Si3N4, Si primary knock-on atom (PKA), β-Si3N4 structure, bonded to 4 N, 182-atom cell at 0 K, kicked along [0.18 -0.36 0.18 -1], 49° from pointing at a bonded neighbour, on a line that passes 0.8 Å from the Si atom 4.1 Å ahead, one trajectory after a recoil of 67.5 eV
functional: DFT (r2SCAN)
remark: not checked against measurements
potential energy over the perfect crystal's (at the trajectory's highest frame): 48.80 eV